{"formula": "AgInSn2", "sg": "P4/mmm", "xc": "HSEsol", "volume [Å³ per atom]": 23.7}
{"formula": "RhNiAg4", "sg": "Pmmm", "xc": "HSE06", "remark": "doubtful; without LO-TO splitting", "highest zone-center phonon [cm⁻¹]": 184}
{"formula": "MoW3", "sg": "Immm", "case": "-1% biaxial strain in the (010) plane", "xc": "r2SCAN", "lattice constant a [Å]": 3.132, "lattice constant b [Å]": 4.510, "lattice constant c [Å]": 8.863, "density [g/cm³]": 17.17, "mean distance to the nearest neighbour [Å]": 2.712, "shortest distance from Mo to its first shell of neighbours [Å]": 2.711}
{"formula": "Y3InO6", "sg": "R3", "xc": "MACE-MPA-0 (machine-learned potential)", "volume [Å³ per atom]": 14.6}
{"formula": "RbCaAt3", "sg": "P63/mmc", "xc": "PBEsol", "formation energy [eV per atom]": -1.50}
{"formula": "Sc2YGaN4", "sg": "C2/m", "case": "at the lattice parameters of Sc2InGaN4", "xc": "PBEsol", "remark": "without LO-TO splitting", "highest zone-center phonon [cm⁻¹]": 670}
{"formula": "InAl3N4", "sg": "Pm", "case": "+2% biaxial strain in (010), no Poisson relaxation", "xc": "PET-OMAD-S (machine-learned potential)", "energy relative to the unstrained cell [meV/atom]": 11.73, "mean in-plane stress, positive in tension [GPa]": 7.813}
{"formula": "Be3Zn2Se2Te3", "sg": "R3m", "xc": "PBEsol", "electron effective mass [electron masses]": 0.18}
{"formula": "Ti4CoAg", "sg": "P4/mmm", "xc": "r2SCAN", "remark": "without LO-TO splitting", "highest zone-center phonon [cm⁻¹]": 328}
{"formula": "NbReSe2Te2", "sg": "P3m1", "xc": "optB88-vdW", "formation energy [eV per atom]": -0.30}
{"formula": "ScGa2AlN4", "sg": "Cmmm", "case": "+3% biaxial strain in (010), no Poisson relaxation", "xc": "PBEsol", "remark": "without LO-TO splitting", "highest zone-center phonon [cm⁻¹]": 638}
{"formula": "BaMg3La2", "sg": "P4/mmm", "xc": "MS0", "density of states within about 0.4 eV of the Fermi level [states/eV per atom]": 0.931}
{"formula": "GaAl3As3Sb", "sg": "Cm", "case": "-1.5% (100) biaxial strain", "xc": "GFN1-xTB (tight binding)", "remark": "without LO-TO splitting", "highest zone-center phonon [cm⁻¹]": 369}
{"formula": "Sr2AuO2Br", "sg": "R-3m", "xc": "SG4", "remark": "doubtful", "hole mass (harmonic mean over directions) [m_e]": 6.095}
{"formula": "ReNiB2", "sg": "Amm2", "xc": "PBEsol", "bulk modulus [GPa]": 333}
{"formula": "KLiCu2Br4", "sg": "I222", "xc": "r2SCAN", "lattice constant a [Å]": 6.786, "lattice constant b [Å]": 7.833, "density [g/cm³]": 3.673, "mean distance to the nearest neighbour [Å]": 2.457}